Calculated properties

crystal & case & functional & remark & result \\
\hline
AlN(10$\bar{1}$0) with all Al on-top sites singly occupied by NH$_{2}$ and all N on-top sites by H & band of the antisymmetric N-H stretch of weakly hydrogen-bonded NH2 bonded to Al and Hf (one mode per cell) at the reacting site after the step N-H* + Hf(NMe2)4 → N-Hf(NMe2)3* + HNMe2, 0.9 nm² cell & DFT-PBEsol & the product may have lower forms & band position (harmonic approximation) 3332 cm⁻¹ \\
Re-doped 2H-MoTe$_{2}$ (P63/mmc) with 4.17% of Mo sites substituted (5.4×10²⁰ cm⁻³) & bulk layered crystal, periodic array of neutral dopants, at the undoped r2SCAN+rVV10 lattice, site symmetry mm2 & r2SCAN+rVV10 & not checked against measurements; another form is close in energy, and other methods may prefer it & direction-averaged linear strain of the lattice at zero stress 0.013 %; c-axis strain ε$_{c}$ for an unconstrained cell -0.076 %; strain ⊥ c expected on cell optimisation 0.057 %; dopant lattice expansion coefficient β = (Δa/a)/N 0.23 Å³; calculated strain-only band gap change ΔE$_{g}$ on doping -0.005 eV \\
Si(001)-(2×1) with all other surface sites capped by H & reaction Br* + H* → HBr(g) (recombinative desorption) at the two atoms of one dimer (Si-Br and Si-H), 2.36 nm² cell & HSE06-D3(BJ)//r2SCAN+rVV10 & not checked against measurements & ΔE to the non-interacting products (reaction energy) 3.15 eV; energy change of reaction up to the adsorbed products 2.74 eV; E$_{des}$ of the gaseous product 0.40 eV \\
amorphous In-Ga-Zn oxide (In:Ga:Zn = 1:1:2) & O atom (bonded to 1 In and 2 Ga; 3.11 Å from the defect) at an O vacancy holding two H (charge 0; as two H on metals; the missing O was bonded to 1 In and 3 Zn; nearest metals Zn at 1.8 Å, In at 2.1 Å, Zn at 2.1 Å, Zn at 2.6 Å and Zn at 3.5 Å) & DFT-r2SCAN & not checked against measurements; a learned potential made the glass; with the core hole its sign may differ & initial-state chemical shift of the O 1s binding energy from its mean in the defect-free film 0.01 eV; initial-state contribution to the O 1s binding energy shift, referenced to the same atom with no defect present 0.07 eV \\
tetragonal P42/nmc ZrO$_{2}$ with Sc substituting 3.12% of the cation sites and Cl substituting 1.56% of the anion sites & stress-free, one quasi-random Zr31ScO63Cl cell & r2SCAN+rVV10 & not checked against measurements & tr(ε$_{∞}$)/3 5.07 \\
amorphous SiO$_{2}$ structure of typical density obtained via bond-switching moves & one N2 molecule, at one cell's bottleneck, in a ring of 7 Si and 7 O atoms, centred 2.38 Å from the nearest atom of the undisturbed glass, closest contact N to O 2.55 Å, at the transition state & r2SCAN+rVV10 & the glass is a bond-switching model & atoms-in-molecules (AIM) net molecular charge -0.01 e; intramolecular bond length 1.111 Å; Δr$_{max}$ of the host atoms 0.18 Å; strain energy E$_{strain}$ of the host glass 0.15 eV \\
otherwise H-passivated Si(110) surface & reaction SiH3* + H* → SiH2* + H2(g) (elimination from an adsorbed fragment; the group's H leaves with the other site's H) at two bonded surface atoms (Ge-SiH3 and Ge-H), 1.25 nm² cell & r2SCAN+rVV10 & not checked against measurements & reaction energy to separated products at the most favorable site found 1.53 eV \\
amorphous TiO2 with 4.1 OH per nm² & reaction MoCl5 → MoCl4* + Cl* at a full inhibitor layer of butylphosphonic acid (bound by BuPO3H2 + OH* → PC4H10O3* + H2O; 3.4 per nm²), less one molecule per cell,, 1.46 nm² cell, gas at 10 Pa & transition-state theory on rev-vdW-DF2//r2SCAN+rVV10 & not checked against measurements; from a constrained structure, not a true saddle; one patch of a glass that a learned potential made; the reference layer relaxed to a lower form; with estimated vibrations & log10 of the rate constant from the adsorbed state in s⁻¹ at 400 °C 2.8 \\